Simulation summary

1. amorphous In-Ga-Zn oxide (In:Ga:Zn = 3:1:1), Ga atom (bonded to 4 O and 1 H; to 4 O without the defect; 1.85 Å from the defect) at interstitial H (charge -1; as H on metal; nearest metals In at 1.8 Å, Ga at 1.9 Å, In at 2.8 Å, In at 3.0 Å and In at 3.2 Å): HSE06 on r²SCAN geometries (remark: such values missed their lab check; a learned potential made the glass; usually not the lowest form at this charge) nuclear quadrupole coupling constant C_Q of ⁷¹Ga -11.9 MHz
2. gaseous Zr(NMe2)3, name: tris(dimethylamido)zirconium: ωB97M-V//ωB97X-D3(BJ) (remark: more diffuse functions might bind the anion more) Zr(4d) character of the attached electron's orbital at the anion's equilibrium geometry 52 %, Zr(5s) character of the attached electron's orbital at the anion's equilibrium geometry 36 %, proportion of the added electron's orbital lying outside the occupied shells of the free atoms at the optimized anion geometry 7 %, rms radius of the added electron's orbital at the anion equilibrium geometry 2.6 Å
3. α-quartz SiO2 (P3221), Cr on Si's site, net spin 2 μB at charge 0 and 3 μB at charge -1: HSE06 (remark: from an extrapolated curve; such barriers missed their lab check, and real ones can be far lower) classical electron-capture energy barrier from the crossing of the configuration-coordinate curves, initial charge 0 0.40 eV
4. β′-AgZn (No. 221): RPBE cell parameter a 3.2279 Å; vs expt.: a = 3.16 Å (β', cP2)